At the PBE+D3(BJ) level, monoclinic W4S5Se3 in Cm (Cm order with 25% unlike pairs) shows a relative energy taking the Cm atomic ordering with 35% unlike-species pairs as zero of -0.905 meV per atom.